Relaxed structures from a DFT study of Ag on Ge's site at the 90° Shockley partial in Ge (Fd-3m)

They can include metastable forms and reference structures, such as a clean host or a free molecule. Learned potentials proposed many of the starting structures, and made any amorphous part.

The defect in the dipole's cell (AgGe575, charge -1), relaxed in r2SCAN:
576
Lattice="19.6666 -19.7399 -0.006 21.9507 19.7399 -0.0039 0 0 16.0607" pbc="T T T"
Ge 24.103 -13.556 0.041
Ge 26.371 -12.688 0.025
Ge 12.451 -10.277 0.049
Ge 19.456 -10.268 -0.001
Ge 14.794 -9.446 0.018
Ge 27.401 9.456 0.005
Ge 22.743 10.284 -0.005
Ge 29.735 10.29 0.045
Ge 15.838 12.702 0.029
Ge 22.709 12.746 0.043
Ge 18.104 13.572 0.042
Ge 21.935 -16.848 0.126
Ge 17.295 -16.01 0.111
Ge 17.188 -13.547 0.072
Ge 19.503 -12.729 0.074
Ge 7.792 -6.946 0.062
Ge 10.122 -6.038 0.053
Ge 10.114 -3.516 0.073
Ge 33.169 -3.015 0.109
Ge 5.273 -2.869 0.121
Ge 36.939 2.887 0.121
Ge 9.045 3.027 0.115
Ge 32.091 3.53 0.074
Ge 4.541 3.73 0.106
Ge 32.079 6.052 0.056
Ge 34.411 6.957 0.066
Ge 25.021 13.565 0.055
Ge 18.004 16.026 0.104
Ge 24.919 16.025 0.105
Ge 20.273 16.87 0.112
Ge 39.628 -0.407 0.208
Ge 2.585 0.428 0.22
Ge 4.939 -0.409 0.277
Ge 37.273 0.425 0.272
Ge 32.725 -0.636 0.547
Ge 9.489 0.649 0.551
Ge 30.348 -0.655 1.485
Ge 11.864 0.669 1.49
Ge 16.44 -0.394 1.741
Ge 23.4 -0.407 1.813
Ge 18.807 0.417 1.812
Ge 25.761 0.423 1.754
Ge 29.794 -10.224 1.911
Ge 32.09 -7.086 1.922
Ge 18.329 -6.979 1.938
Ge 25.228 -6.988 1.924
Ge 20.664 -6.163 1.926
Ge 27.528 -6.184 1.903
Ge 20.773 -3.701 1.883
Ge 27.588 -3.744 1.865
Ge 13.724 -3.621 1.89
Ge 29.901 -3.036 1.854
Ge 23.107 -2.859 1.875
Ge 16.121 -2.834 1.863
Ge 19.1 2.868 1.878
Ge 26.077 2.872 1.885
Ge 12.309 3.05 1.86
Ge 28.48 3.639 1.895
Ge 21.432 3.709 1.891
Ge 14.622 3.757 1.869
Ge 14.681 6.196 1.912
Ge 21.542 6.171 1.937
Ge 16.981 6.998 1.935
Ge 10.124 7.101 1.928
Ge 12.446 10.239 1.924
Ge 22.959 -12.726 2.046
Ge 15.977 -10.257 2.035
Ge 22.915 -10.27 1.975
Ge 18.311 -9.445 2.011
Ge 25.21 -9.433 1.964
Ge 11.296 -6.908 2.046
Ge 34.36 -6.242 2.036
Ge 13.653 -6.107 1.954
Ge 28.547 6.124 1.96
Ge 7.853 6.255 2.042
Ge 23.871 6.997 1.95
Ge 17.002 9.444 1.979
Ge 30.913 9.432 2.047
Ge 23.901 9.463 1.999
Ge 19.291 10.286 1.993
Ge 26.228 10.28 2.016
Ge 19.252 12.743 2.044
Ge 18.485 -16.836 2.13
Ge 20.775 -16.001 2.128
Ge 13.68 -13.574 2.085
Ge 20.659 -13.539 2.103
Ge 16.006 -12.732 2.078
Ge 11.281 -9.419 2.052
Ge 6.583 -6.145 2.075
Ge 34.301 -3.809 2.104
Ge 6.504 -3.67 2.114
Ge 36.522 -2.879 2.116
Ge 8.823 -2.767 2.122
Ge 33.39 2.784 2.122
Ge 5.691 2.894 2.122
Ge 35.709 3.689 2.116
Ge 7.914 3.823 2.108
Ge 30.907 6.922 2.052
Ge 26.209 12.753 2.056
Ge 21.544 13.573 2.057
Ge 21.437 16.031 2.111
Ge 23.728 16.859 2.12
Ge 1.472 -0.416 2.22
Ge 40.742 0.438 2.209
Ge 36.165 -0.426 2.305
Ge 6.051 0.443 2.306
Ge 8.431 -0.325 2.487
Ge 33.784 0.341 2.483
Ge 12.929 -0.309 3.571
Ge 29.282 0.324 3.568
Ge 26.883 -0.415 3.736
Ge 15.328 0.428 3.737
Ge 19.928 -0.416 3.826
Ge 22.281 0.429 3.828
Ge 28.661 -9.443 3.917
Ge 21.803 -6.986 3.941
Ge 28.635 -7.023 3.914
Ge 30.949 -6.318 3.918
Ge 17.152 -6.098 3.903
Ge 24.114 -6.148 3.928
Ge 30.953 -3.917 3.887
Ge 17.267 -3.651 3.87
Ge 24.219 -3.688 3.887
Ge 19.642 -2.867 3.886
Ge 26.537 -2.86 3.864
Ge 12.557 -2.758 3.895
Ge 29.655 2.774 3.894
Ge 15.67 2.874 3.869
Ge 22.566 2.883 3.894
Ge 17.989 3.696 3.892
Ge 24.926 3.708 3.899
Ge 11.259 3.934 3.892
Ge 18.092 6.156 3.938
Ge 11.264 6.335 3.926
Ge 13.579 7.038 3.923
Ge 13.581 9.457 3.941
Ge 26.377 -12.691 4.036
Ge 26.383 -10.257 3.953
Ge 14.792 -9.436 4.035
Ge 21.782 -9.449 3.985
Ge 14.818 -6.95 3.963
Ge 25.029 6.174 3.952
Ge 20.402 6.995 3.95
Ge 27.383 6.973 3.971
Ge 20.432 9.456 3.997
Ge 27.41 9.458 4.016
Ge 15.871 10.267 3.991
Ge 22.741 10.284 4.011
Ge 15.838 12.702 4.044
Ge 21.939 -16.854 4.137
Ge 17.3 -15.999 4.131
Ge 24.109 -13.563 4.056
Ge 17.2 -13.535 4.097
Ge 19.506 -12.696 4.119
Ge 12.452 -10.27 4.058
Ge 19.448 -10.226 4.06
Ge 7.796 -6.944 4.075
Ge 10.128 -6.04 4.069
Ge 10.118 -3.517 4.088
Ge 33.171 -3.011 4.124
Ge 5.275 -2.869 4.137
Ge 36.944 2.892 4.139
Ge 9.041 3.029 4.13
Ge 32.096 3.534 4.09
Ge 4.544 3.725 4.117
Ge 32.088 6.056 4.073
Ge 34.423 6.965 4.087
Ge 29.748 10.291 4.053
Ge 22.709 12.746 4.058
Ge 18.104 13.573 4.058
Ge 25.021 13.568 4.069
Ge 18.004 16.028 4.118
Ge 24.919 16.029 4.118
Ge 20.274 16.873 4.128
Ge 39.631 -0.403 4.225
Ge 2.589 0.423 4.232
Ge 4.942 -0.41 4.292
Ge 37.275 0.43 4.289
Ge 32.728 -0.632 4.562
Ge 9.488 0.651 4.564
Ge 30.35 -0.653 5.501
Ge 11.863 0.669 5.504
Ge 16.445 -0.411 5.771
Ge 23.402 -0.403 5.828
Ge 18.808 0.412 5.831
Ge 25.762 0.425 5.769
Ge 29.78 -10.224 5.939
Ge 25.277 -9.432 5.949
Ge 32.088 -7.087 5.938
Ge 25.235 -6.989 5.938
Ge 18.298 -6.902 5.894
Ge 20.656 -6.156 5.94
Ge 27.532 -6.18 5.917
Ge 20.778 -3.698 5.897
Ge 27.591 -3.741 5.88
Ge 13.727 -3.626 5.91
Ge 29.903 -3.033 5.869
Ge 16.131 -2.858 5.898
Ge 23.108 -2.854 5.89
Ge 19.1 2.865 5.896
Ge 26.078 2.873 5.9
Ge 12.307 3.051 5.875
Ge 28.481 3.64 5.909
Ge 21.432 3.708 5.907
Ge 14.62 3.758 5.885
Ge 14.679 6.197 5.927
Ge 10.122 7.102 5.945
Ge 12.436 10.238 5.948
Ge 23.01 -10.272 5.954
Ge 16.017 -10.217 6.041
Ge 18.319 -9.311 6.045
Ge 13.661 -6.111 5.974
Ge 28.547 6.125 5.974
Ge 21.543 6.17 5.953
Ge 16.979 6.999 5.951
Ge 23.872 6.997 5.965
Ge 17 9.444 5.995
Ge 23.905 9.463 6.012
Ge 19.29 10.287 6.009
Ge 26.234 10.28 6.028
Ge 18.49 -16.829 6.149
Ge 20.785 -16.002 6.138
Ge 13.705 -13.558 6.106
Ge 20.657 -13.534 6.148
Ge 16.039 -12.7 6.107
Ge 22.963 -12.729 6.051
Ge 11.281 -9.42 6.066
Ge 11.302 -6.91 6.063
Ge 34.359 -6.243 6.052
Ge 6.585 -6.146 6.089
Ge 34.3 -3.81 6.119
Ge 6.507 -3.671 6.129
Ge 36.522 -2.88 6.131
Ge 8.826 -2.768 6.137
Ge 33.395 2.79 6.138
Ge 5.688 2.895 6.14
Ge 35.716 3.7 6.132
Ge 7.91 3.825 6.126
Ge 7.852 6.257 6.059
Ge 30.906 6.923 6.064
Ge 30.914 9.433 6.062
Ge 19.252 12.743 6.059
Ge 26.211 12.754 6.07
Ge 21.545 13.573 6.071
Ge 21.438 16.03 6.124
Ge 23.729 16.859 6.134
Ge 1.474 -0.417 6.233
Ge 40.746 0.441 6.226
Ge 36.165 -0.426 6.319
Ge 6.053 0.444 6.322
Ge 8.432 -0.325 6.502
Ge 33.785 0.344 6.5
Ge 12.927 -0.31 7.587
Ge 29.281 0.324 7.583
Ge 19.926 -0.424 7.844
Ge 26.883 -0.415 7.751
Ge 15.325 0.429 7.753
Ge 22.279 0.424 7.843
Ge 21.79 -9.517 7.883
Ge 21.8 -7.049 7.928
Ge 28.629 -7.025 7.931
Ge 30.945 -6.321 7.934
Ge 24.099 -6.155 7.933
Ge 30.95 -3.919 7.902
Ge 17.276 -3.699 7.914
Ge 24.221 -3.695 7.896
Ge 19.639 -2.88 7.903
Ge 26.537 -2.86 7.879
Ge 12.558 -2.76 7.911
Ge 29.653 2.774 7.908
Ge 15.669 2.875 7.884
Ge 22.566 2.88 7.91
Ge 17.989 3.696 7.907
Ge 24.926 3.706 7.914
Ge 11.258 3.933 7.908
Ge 11.262 6.336 7.942
Ge 13.578 7.037 7.94
Ag 19.447 -10.289 8.006
Ge 26.346 -10.255 7.994
Ge 14.788 -9.45 8.041
Ge 28.635 -9.445 7.951
Ge 14.823 -6.963 7.985
Ge 17.178 -6.164 7.954
Ge 18.092 6.156 7.953
Ge 25.029 6.173 7.967
Ge 20.402 6.995 7.965
Ge 27.382 6.972 7.986
Ge 13.581 9.457 7.959
Ge 20.433 9.457 8.011
Ge 27.41 9.457 8.031
Ge 15.87 10.267 8.007
Ge 22.743 10.284 8.025
Ge 17.3 -15.996 8.148
Ge 24.103 -13.558 8.072
Ge 17.241 -13.521 8.122
Ge 26.371 -12.69 8.054
Ge 12.451 -10.273 8.072
Ge 7.797 -6.946 8.09
Ge 10.129 -6.041 8.084
Ge 10.119 -3.518 8.104
Ge 33.169 -3.015 8.138
Ge 9.039 3.029 8.146
Ge 32.092 3.532 8.103
Ge 4.542 3.728 8.138
Ge 32.082 6.055 8.084
Ge 34.414 6.962 8.094
Ge 29.748 10.29 8.068
Ge 15.837 12.702 8.06
Ge 22.71 12.747 8.072
Ge 18.103 13.572 8.073
Ge 25.022 13.568 8.084
Ge 18.004 16.026 8.133
Ge 24.919 16.029 8.133
Ge 20.274 16.868 8.14
Ge 21.941 -16.863 8.151
Ge 19.579 -12.744 8.221
Ge 5.276 -2.871 8.152
Ge 39.63 -0.409 8.236
Ge 2.592 0.418 8.247
Ge 36.943 2.89 8.153
Ge 4.945 -0.413 8.306
Ge 37.276 0.426 8.303
Ge 32.725 -0.636 8.575
Ge 9.487 0.651 8.581
Ge 30.345 -0.657 9.514
Ge 11.863 0.669 9.519
Ge 16.445 -0.411 9.785
Ge 23.396 -0.417 9.842
Ge 18.807 0.411 9.845
Ge 25.757 0.419 9.783
Ge 25.216 -6.999 9.946
Ge 20.645 -6.216 9.929
Ge 27.518 -6.189 9.931
Ge 20.767 -3.74 9.904
Ge 27.584 -3.748 9.894
Ge 13.726 -3.629 9.927
Ge 29.898 -3.039 9.884
Ge 16.129 -2.86 9.913
Ge 23.098 -2.874 9.899
Ge 19.1 2.864 9.91
Ge 26.075 2.869 9.915
Ge 12.307 3.051 9.89
Ge 28.478 3.637 9.924
Ge 21.432 3.707 9.922
Ge 14.62 3.758 9.9
Ge 14.679 6.197 9.943
Ge 22.893 -10.277 9.953
Ge 29.779 -10.224 9.957
Ge 18.183 -9.541 9.992
Ge 25.196 -9.446 9.993
Ge 18.313 -7.062 9.953
Ge 32.087 -7.087 9.954
Ge 13.659 -6.115 9.988
Ge 28.545 6.123 9.989
Ge 21.543 6.17 9.967
Ge 16.98 6.999 9.966
Ge 23.873 6.997 9.98
Ge 10.121 7.102 9.962
Ge 17.001 9.444 10.01
Ge 23.906 9.463 10.027
Ge 12.435 10.239 9.964
Ge 19.291 10.287 10.024
Ge 26.234 10.28 10.043
Ge 13.669 -13.586 10.114
Ge 15.987 -12.736 10.1
Ge 22.958 -12.736 10.08
Ge 15.88 -10.262 10.108
Ge 11.28 -9.422 10.084
Ge 11.3 -6.912 10.08
Ge 34.358 -6.243 10.067
Ge 6.586 -6.148 10.104
Ge 34.299 -3.81 10.134
Ge 6.507 -3.674 10.144
Ge 36.522 -2.881 10.145
Ge 35.7 3.68 10.144
Ge 7.91 3.825 10.142
Ge 7.85 6.257 10.074
Ge 30.904 6.921 10.078
Ge 30.913 9.432 10.078
Ge 19.252 12.743 10.074
Ge 26.211 12.754 10.085
Ge 21.545 13.573 10.086
Ge 21.438 16.03 10.14
Ge 23.73 16.859 10.15
Ge 18.485 -16.849 10.159
Ge 20.798 -16.082 10.185
Ge 20.695 -13.651 10.158
Ge 8.825 -2.769 10.152
Ge 40.74 0.426 10.241
Ge 33.383 2.778 10.151
Ge 5.688 2.893 10.156
Ge 1.476 -0.417 10.252
Ge 36.162 -0.428 10.333
Ge 6.051 0.442 10.339
Ge 8.431 -0.326 10.518
Ge 33.779 0.336 10.514
Ge 12.926 -0.31 11.602
Ge 29.276 0.319 11.598
Ge 26.877 -0.421 11.765
Ge 15.325 0.428 11.767
Ge 28.625 -7.026 11.944
Ge 30.942 -6.322 11.948
Ge 30.949 -3.92 11.917
Ge 17.278 -3.707 11.921
Ge 24.212 -3.699 11.912
Ge 19.641 -2.891 11.909
Ge 26.531 -2.867 11.893
Ge 12.556 -2.76 11.925
Ge 19.927 -0.432 11.854
Ge 22.278 0.421 11.856
Ge 29.648 2.768 11.924
Ge 15.67 2.874 11.898
Ge 22.565 2.877 11.924
Ge 17.989 3.696 11.921
Ge 24.925 3.705 11.929
Ge 11.257 3.934 11.923
Ge 19.416 -10.278 12
Ge 26.338 -10.258 12.007
Ge 21.743 -9.466 11.969
Ge 28.629 -9.444 11.965
Ge 14.813 -6.966 12.005
Ge 21.79 -7.005 11.953
Ge 17.174 -6.181 11.955
Ge 24.102 -6.159 11.95
Ge 18.093 6.156 11.967
Ge 25.028 6.172 11.982
Ge 11.262 6.336 11.957
Ge 13.577 7.04 11.954
Ge 20.403 6.995 11.979
Ge 27.382 6.972 12.001
Ge 13.58 9.459 11.973
Ge 20.434 9.456 12.025
Ge 27.409 9.457 12.047
Ge 15.871 10.268 12.022
Ge 22.744 10.284 12.039
Ge 17.187 -13.553 12.111
Ge 24.112 -13.56 12.088
Ge 19.505 -12.741 12.111
Ge 26.377 -12.691 12.075
Ge 12.407 -10.282 12.114
Ge 14.725 -9.447 12.093
Ge 7.796 -6.946 12.108
Ge 10.127 -6.041 12.1
Ge 10.117 -3.518 12.12
Ge 32.087 3.526 12.119
Ge 32.073 6.048 12.102
Ge 34.402 6.953 12.111
Ge 29.747 10.289 12.086
Ge 15.837 12.702 12.075
Ge 22.71 12.746 12.087
Ge 18.103 13.571 12.088
Ge 25.021 13.568 12.099
Ge 18.003 16.025 12.149
Ge 24.919 16.029 12.149
Ge 21.954 -16.894 12.19
Ge 17.293 -16.015 12.156
Ge 33.168 -3.017 12.155
Ge 5.279 -2.877 12.167
Ge 36.936 2.882 12.166
Ge 9.039 3.029 12.161
Ge 4.544 3.725 12.156
Ge 20.273 16.866 12.157
Ge 4.95 -0.42 12.326
Ge 39.626 -0.413 12.255
Ge 2.598 0.397 12.277
Ge 37.271 0.422 12.319
Ge 32.722 -0.639 12.592
Ge 9.486 0.651 12.595
Ge 30.344 -0.658 13.53
Ge 11.861 0.67 13.533
Ge 16.445 -0.413 13.797
Ge 25.758 0.42 13.799
Ge 27.522 -6.187 13.948
Ge 20.77 -3.711 13.927
Ge 27.584 -3.747 13.909
Ge 13.724 -3.626 13.942
Ge 29.897 -3.039 13.899
Ge 16.13 -2.865 13.924
Ge 23.104 -2.865 13.917
Ge 23.398 -0.411 13.858
Ge 18.808 0.408 13.856
Ge 19.1 2.862 13.923
Ge 26.074 2.869 13.93
Ge 12.309 3.051 13.903
Ge 28.477 3.637 13.94
Ge 21.432 3.706 13.936
Ge 14.62 3.763 13.911
Ge 22.896 -10.277 13.997
Ge 29.777 -10.224 13.971
Ge 18.298 -9.466 14.037
Ge 25.195 -9.439 14.003
Ge 32.086 -7.087 13.968
Ge 18.326 -6.998 13.975
Ge 25.22 -6.993 13.965
Ge 20.659 -6.174 13.962
Ge 13.656 -6.11 14.006
Ge 28.542 6.122 14.006
Ge 14.68 6.2 13.955
Ge 21.543 6.169 13.982
Ge 16.981 7 13.979
Ge 23.872 6.996 13.995
Ge 10.123 7.102 13.978
Ge 17.005 9.445 14.022
Ge 23.904 9.462 14.042
Ge 12.434 10.238 13.978
Ge 19.293 10.287 14.037
Ge 13.671 -13.581 14.128
Ge 20.66 -13.56 14.129
Ge 15.998 -12.741 14.114
Ge 22.955 -12.732 14.085
Ge 15.961 -10.266 14.072
Ge 11.257 -9.421 14.116
Ge 11.295 -6.911 14.098
Ge 34.358 -6.244 14.082
Ge 6.583 -6.148 14.12
Ge 7.854 6.256 14.094
Ge 30.9 6.92 14.097
Ge 30.897 9.43 14.105
Ge 26.232 10.279 14.058
Ge 19.252 12.743 14.089
Ge 26.209 12.753 14.1
Ge 21.544 13.571 14.102
Ge 18.484 -16.844 14.172
Ge 20.777 -16.018 14.169
Ge 34.299 -3.812 14.15
Ge 6.506 -3.674 14.162
Ge 36.521 -2.882 14.162
Ge 8.823 -2.768 14.167
Ge 33.385 2.78 14.167
Ge 5.693 2.896 14.171
Ge 35.704 3.684 14.159
Ge 7.914 3.825 14.159
Ge 21.436 16.027 14.156
Ge 23.727 16.852 14.17
Ge 1.47 -0.427 14.272
Ge 40.742 0.431 14.254
Ge 36.161 -0.43 14.35
Ge 6.053 0.444 14.355
Ge 8.432 -0.325 14.534
Ge 33.78 0.337 14.529
Ge 12.926 -0.306 15.614
Ge 29.279 0.321 15.614
Ge 26.88 -0.418 15.781
Ge 15.322 0.439 15.773
Ge 30.95 -3.919 15.932
Ge 17.278 -3.696 15.937
Ge 24.216 -3.692 15.93
Ge 19.641 -2.877 15.931
Ge 26.535 -2.864 15.909
Ge 12.553 -2.754 15.939
Ge 19.926 -0.422 15.872
Ge 22.279 0.425 15.873
Ge 29.651 2.771 15.94
Ge 15.669 2.882 15.908
Ge 22.565 2.88 15.94
Ge 17.99 3.697 15.934
Ge 24.925 3.706 15.945
Ge 11.262 3.933 15.937
Ge 26.332 -10.254 16.019
Ge 21.772 -9.451 16.016
Ge 28.626 -9.444 15.976
Ge 14.821 -6.961 16.017
Ge 21.798 -6.989 15.98
Ge 28.629 -7.024 15.96
Ge 30.944 -6.321 15.964
Ge 17.178 -6.165 15.981
Ge 24.111 -6.151 15.971
Ge 18.093 6.156 15.981
Ge 25.027 6.172 15.998
Ge 11.267 6.334 15.972
Ge 13.581 7.038 15.969
Ge 20.403 6.996 15.994
Ge 27.38 6.972 16.018
Ge 13.59 9.456 15.983
Ge 20.433 9.457 16.041
Ge 15.877 10.268 16.034
